DFT results

HSE06 with spin–orbit coupling predicts that conduction electrons in LiInSiO₄ olivine has an absolute Seebeck coefficient S(T = 300 K) at doping level N = 1e+18 cm⁻³ of -380 uV/K, an absolute Seebeck coefficient S(T = 300 K) at doping level N = 1e+19 cm⁻³ of -192 uV/K and an absolute Seebeck coefficient S(T = 300 K) at doping level N = 1e+20 cm⁻³ of -58 uV/K. HSE06 with spin–orbit coupling predicts that conduction electrons in high carnegieite (NaAlSiO₄) has an absolute Seebeck coefficient S(T = 300 K) at doping level N = 1e+18 cm⁻³ of -409 uV/K, an absolute Seebeck coefficient S(T = 300 K) at doping level N = 1e+19 cm⁻³ of -217 uV/K and an absolute Seebeck coefficient S(T = 300 K) at doping level N = 1e+20 cm⁻³ of -69 uV/K. r2SCAN with spin–orbit coupling predicts that p-type conduction in ordered Sn₀.₂₅Ge₀.₇₅Te [R3m] (remark: The undoped crystal's own electrons and holes change the coefficient by 10 μV/K or more up to 10¹⁸ per cm³ at 300 K, up to 10¹⁹ at 600 K and up to 10¹⁹ at 900 K, and the second set's often at heavier doping and lower temperature too. Those values hang on the gap, and on giving electrons and holes the same relaxation time. r2SCAN usually makes a gap too narrow. HSE06 gives these bands a gap of 0.17 eV) has an absolute Seebeck coefficient S(T = 300 K) at doping level N = 1e+18 cm⁻³ of 172 uV/K, an absolute Seebeck coefficient S(T = 300 K) at doping level N = 1e+19 cm⁻³ of 80 uV/K and an absolute Seebeck coefficient S(T = 300 K) at doping level N = 1e+20 cm⁻³ of 108 uV/K. HSE06 with spin–orbit coupling predicts that p-type conduction in Sr₃P₁₄ [P2₁/c] has an absolute Seebeck coefficient S(T = 300 K) at doping level N = 1e+18 cm⁻³ of 680 uV/K, an absolute Seebeck coefficient S(T = 300 K) at doping level N = 1e+19 cm⁻³ of 482 uV/K, an absolute Seebeck coefficient S(T = 300 K) at doping level N = 1e+20 cm⁻³ of 287 uV/K and an absolute Seebeck coefficient S(T = 300 K) at doping level N = 1e+21 cm⁻³ of 109 uV/K. HSE06 with spin–orbit coupling predicts that conduction electrons in CaZnSi₃O₈ [P-1] has an absolute Seebeck coefficient S(T = 300 K) at doping level N = 1e+18 cm⁻³ of -401 uV/K, an absolute Seebeck coefficient S(T = 300 K) at doping level N = 1e+19 cm⁻³ of -211 uV/K and an absolute Seebeck coefficient S(T = 300 K) at doping level N = 1e+20 cm⁻³ of -67 uV/K. r2SCAN with spin–orbit coupling gives p-type conduction in BaTi₂O₅ [C2] an absolute Seebeck coefficient S(T = 300 K) at doping level N = 1e+18 cm⁻³ of 659 uV/K, an absolute Seebeck coefficient S(T = 300 K) at doping level N = 1e+19 cm⁻³ of 460 uV/K, an absolute Seebeck coefficient S(T = 300 K) at doping level N = 1e+20 cm⁻³ of 262 uV/K and an absolute Seebeck coefficient S(T = 300 K) at doping level N = 1e+21 cm⁻³ of 72 uV/K. r2SCAN with spin–orbit coupling predicts that p-type conduction in MgMoO₄ [C2/c] has an absolute Seebeck coefficient S(T = 300 K) at doping level N = 1e+18 cm⁻³ of 617 uV/K, an absolute Seebeck coefficient S(T = 300 K) at doping level N = 1e+19 cm⁻³ of 419 uV/K, an absolute Seebeck coefficient S(T = 300 K) at doping level N = 1e+20 cm⁻³ of 221 uV/K and an absolute Seebeck coefficient S(T = 300 K) at doping level N = 1e+21 cm⁻³ of 54 uV/K. HSE06 with spin–orbit coupling predicts that electrons in SnSe5 [C2/m] has an absolute Seebeck coefficient S(T = 300 K) at doping level N = 1e+18 cm⁻³ of -406 uV/K, an absolute Seebeck coefficient S(T = 300 K) at doping level N = 1e+19 cm⁻³ of -216 uV/K, an absolute Seebeck coefficient S(T = 300 K) at doping level N = 1e+20 cm⁻³ of -87 uV/K and an absolute Seebeck coefficient S(T = 300 K) at doping level N = 1e+21 cm⁻³ of -26 uV/K.